DFT results

Ca2Ag4Zn3Ga (P-4m2)
functional: MACE-MPA-0 (machine-learned potential)
shear modulus (Hill average): 10.08 GPa
Young's modulus (Hill average): 28.28 GPa
elastic constant C11: 50.48 GPa
elastic constant C12: 44.60 GPa
elastic constant C13: 47.85 GPa
elastic constant C33: 69.66 GPa

B4 MgS
functional: PET-OMat-S (machine-learned potential)
shear modulus (Hill average): 17.74 GPa
Young's modulus (Hill average): 48.05 GPa
elastic constant C11: 80.34 GPa
elastic constant C12: 45.26 GPa
elastic constant C13: 42.60 GPa
elastic constant C33: 73.76 GPa

CuAu₇ (Cmmm)
functional: PET-MAD-S 1.6 (machine-learned potential)
remark: doubtful: it relaxed to a cell whose proportions differ from the given one's by over 8%
shear modulus (Hill average): 19.40 GPa
Young's modulus (Hill average): 55.23 GPa
Poisson's ratio (Hill average): 0.424
longitudinal speed of sound in a polycrystal: 2.889 km/s
transverse speed of sound in a polycrystal: 1.052 km/s
elastic Debye temperature: 138.1 K

LiPtLa₂ (Pmc2₁)
functional: PET-OMat-S (machine-learned potential)
shear modulus (Hill average): 12.37 GPa
Young's modulus (Hill average): 34.09 GPa
Poisson's ratio (Hill average): 0.378
longitudinal speed of sound in a polycrystal: 2.898 km/s
transverse speed of sound in a polycrystal: 1.285 km/s
elastic Debye temperature: 144.7 K

Ag₂MgBaP₂O₈ (P3̄)
functional: r2SCAN
shear modulus (Hill average): 45.90 GPa
Young's modulus (Hill average): 119.5 GPa
elastic constant C11: 190.7 GPa
elastic constant C12: 90.08 GPa
elastic constant C13: 61.36 GPa

Bi₂NiRuTi₂ (I4̄2d), in the unit cell of Zr₂RuNiBi₂
functional: r2SCAN
shear modulus (Hill average): 39.21 GPa
Young's modulus (Hill average): 101.6 GPa
elastic constant C11: 146.0 GPa
elastic constant C12: 50.50 GPa
elastic constant C13: 51.91 GPa

Zn₂STe (I4̄2d)
functional: PET-MAD-S 1.6+D3(BJ) (machine-learned potential)
shear modulus (Hill average): 28.31 GPa
Young's modulus (Hill average): 73.61 GPa
elastic constant C11: 84.96 GPa
elastic constant C12: 49.12 GPa
elastic constant C13: 49.78 GPa
elastic constant C33: 84.86 GPa

RhNiHf₂ (P4/mmm)
functional: PET-OMat-S (machine-learned potential)
shear modulus (Hill average): 21.04 GPa
Young's modulus (Hill average): 60.44 GPa
elastic constant C11: 163.1 GPa
elastic constant C12: 159.6 GPa
elastic constant C13: 146.0 GPa
elastic constant C33: 208.1 GPa

MnFeSi2 (P4/mmm)
functional: PET-OMat-S (machine-learned potential)
shear modulus (Hill average): 101.7 GPa
Young's modulus (Hill average): 264.2 GPa
elastic constant C11: 356.4 GPa
elastic constant C12: 140.9 GPa
elastic constant C13: 157.8 GPa
elastic constant C33: 343.4 GPa

InCo₃Y₃ (Cmcm)
functional: MACE-MPA-0 (machine-learned potential)
shear modulus (Hill average): 33.46 GPa
Young's modulus (Hill average): 87.91 GPa
Poisson's ratio (Hill average): 0.314
longitudinal speed of sound in a polycrystal: 4.335 km/s
transverse speed of sound in a polycrystal: 2.259 km/s
elastic Debye temperature: 276.3 K

Zn2Hg2S3Te (R3m)
functional: PET-MAD-S 1.6 (machine-learned potential)
shear modulus (Hill average): 18.41 GPa
Young's modulus (Hill average): 49.77 GPa
elastic constant C11: 82.38 GPa
elastic constant C12: 41.69 GPa
elastic constant C13: 39.63 GPa
elastic constant C33: 98.36 GPa

Al₄Ni₂RhIr (R3̄m)
functional: PET-OMat-S (machine-learned potential)
shear modulus (Hill average): 36.74 GPa
Young's modulus (Hill average): 103.2 GPa
elastic constant C11: 286.0 GPa
elastic constant C12: 142.3 GPa
elastic constant C13: 107.4 GPa
elastic constant C33: 322.4 GPa

Hg₂Zn₂SeTe₃ (Cm)
functional: MACE-MPA-0 (machine-learned potential)
shear modulus (Hill average): 16.16 GPa
Young's modulus (Hill average): 42.67 GPa
Poisson's ratio (Hill average): 0.320
longitudinal speed of sound in a polycrystal: 3.069 km/s
transverse speed of sound in a polycrystal: 1.579 km/s
elastic Debye temperature: 166.1 K

CdAu₂GeS₄ (Pmn2₁)
functional: PET-OMat-S (machine-learned potential)
shear modulus (Hill average): 6.56 GPa
Young's modulus (Hill average): 16.63 GPa
Poisson's ratio (Hill average): 0.268
longitudinal speed of sound in a polycrystal: 1.882 km/s
transverse speed of sound in a polycrystal: 1.060 km/s
elastic Debye temperature: 119.8 K

RuCrMo₂N₄ (P3̄m1)
functional: MACE-MPA-0 (machine-learned potential)
remark: doubtful: the cell is unstable against strain in DFT
shear modulus (Hill average): 143.5 GPa
Young's modulus (Hill average): 376.6 GPa
elastic constant C11: 513.8 GPa
elastic constant C12: 232.2 GPa
elastic constant C13: 216.3 GPa
elastic constant C33: 663.0 GPa

Co3Ni2 (P4/mmm)
functional: MEAM (force field)
shear modulus (Hill average): 92.85 GPa
Young's modulus (Hill average): 241.8 GPa
elastic constant C11: 337.9 GPa
elastic constant C12: 108.1 GPa
elastic constant C13: 163.9 GPa
elastic constant C33: 286.6 GPa

ZrIn₃Bi₃Te₈ (R3̄m)
functional: PET-OMAD-S (machine-learned potential)
shear modulus (Hill average): 20.17 GPa
Young's modulus (Hill average): 50.70 GPa
elastic constant C11: 58.08 GPa
elastic constant C12: 19.26 GPa
elastic constant C13: 27.28 GPa
elastic constant C33: 49.08 GPa

Ba₄Ge (I4/m)
functional: PET-OMAD-S (machine-learned potential)
shear modulus (Hill average): 6.96 GPa
Young's modulus (Hill average): 17.15 GPa
elastic constant C11: 14.45 GPa
elastic constant C12: 9.53 GPa
elastic constant C13: 4.06 GPa
elastic constant C33: 34.60 GPa

Ag₄Co₂Ni₅ (Cm)
functional: MACE-MPA-0 (machine-learned potential)
shear modulus (Hill average): 48.77 GPa
Young's modulus (Hill average): 130.1 GPa
Poisson's ratio (Hill average): 0.333
longitudinal speed of sound in a polycrystal: 4.561 km/s
transverse speed of sound in a polycrystal: 2.280 km/s
elastic Debye temperature: 319.3 K

Mn₂N (Pnnm)
functional: PET-OMat-S (machine-learned potential)
shear modulus (Hill average): 90.12 GPa
Young's modulus (Hill average): 218.2 GPa
Poisson's ratio (Hill average): 0.211
longitudinal speed of sound in a polycrystal: 5.921 km/s
transverse speed of sound in a polycrystal: 3.584 km/s
elastic Debye temperature: 551.6 K

Al₂NiB₂ (P4/mbm)
functional: SevenNet-0 (machine-learned potential)
shear modulus (Hill average): 48.65 GPa
Young's modulus (Hill average): 129.7 GPa
elastic constant C11: 216.2 GPa
elastic constant C12: 117.8 GPa
elastic constant C13: 76.92 GPa
elastic constant C33: 198.1 GPa

Sr2CdSeO6 (Fm-3m), on the lattice of Ba2CdSeO6
functional: PBEsol
shear modulus (Hill average): 33.70 GPa
Young's modulus (Hill average): 90.61 GPa
elastic constant C11: 174.1 GPa
elastic constant C12: 58.47 GPa
elastic constant C44: 23.12 GPa
Poisson's ratio (Hill average): 0.344

Ni₃Cu₂Co₂ (R3m)
functional: SevenNet-l3i5 (machine-learned potential)
shear modulus (Hill average): 73.00 GPa
Young's modulus (Hill average): 195.8 GPa
elastic constant C11: 345.8 GPa
elastic constant C12: 164.8 GPa
elastic constant C13: 125.6 GPa
elastic constant C33: 332.4 GPa

Mo₂Ta₃Nb₄ (P3̄m1)
functional: MACE-MPA-0 (machine-learned potential)
shear modulus (Hill average): 36.91 GPa
Young's modulus (Hill average): 104.5 GPa
elastic constant C11: 257.8 GPa
elastic constant C12: 171.3 GPa
elastic constant C13: 184.9 GPa
elastic constant C33: 246.8 GPa